Computed values

According to DFT (r2SCAN), Ra₂BiAmO₆ [#12] has an electron mass (along b) of 1.3 m_e, an electron mass (at 15° from the normal to the ab plane) of 2.8 m_e and an electron mass (at 15° from a) of 41 m_e.